Within HSE06+D3(BJ), C₂H₄O₂SSe (space group Pc, monoclinic) (P = 4.5 GPa) (remark: without LO-TO splitting) is found to have a highest phonon wavenumber at q = 0 (without LO–TO splitting) of 3269 cm-1.

Cs₂InCl₅ (space group P4/mmm, tetragonal) was studied in DFT (PBEsol), where its second-order elastic constant C33 equals 48.00 GPa, its second-order elastic constant C44 equals 4.63 GPa, its Poisson's ratio from the Hill-averaged bulk and shear moduli equals 0.276, its isotropic aggregate V_P equals 2.453 km/s, its polycrystalline shear wave velocity equals 1.365 km/s and its Θ_D (elastic) equals 138.6 K.